Calculated properties

Q: What does r²SCAN+D3(BJ)-ATM give for Mg2Sc2N2SO [I4/mmm]?
A: The harmonic mean of the directional hole effective masses is 0.370 m_0 and the ω$_{max}$(Γ) of the simulation cell is 578.5 cm⁻¹.

Task: estimate the HISS result for AgAsO$_{3}$ [C2/m] (remark: doubtful).
Answer: harmonic mean of the directional hole effective masses 1.091 m_0

Q: What does r2SCAN give for CsRbAgSb [Ama2] (remark: doubtful)?
A: The harmonic mean of the directional hole effective masses is 2.056 m_0.

Q: What does N12 give for BaTa2O6 [Pbam] (remark: doubtful)?
A: The harmonic mean of the directional hole effective masses is 1.944 m_0.